rhombohedral Ba2LaRuO6 in R-3, #148, neutral La on the Ba site (La_Ba), periodic cell with 30 atoms
functional: BEEF-vdW
remark: not the ground state; doubtful: the moment doesn't fit the electron count, so bands are partly filled on this k-mesh
net spin moment of the cell: 5.042 μB
largest spin moment on one atom: 1.889 μB

cubic Mn2CoAl in F-43m, #216, Cu dopant on a Co site (Cu_Co), x_Cu = 12.5%
functional: PBEsol
remark: doubtful: the moment doesn't fit the electron count, so bands are partly filled on this k-mesh
net spin moment of the cell: 14.12 μB
largest spin moment on one atom: 2.425 μB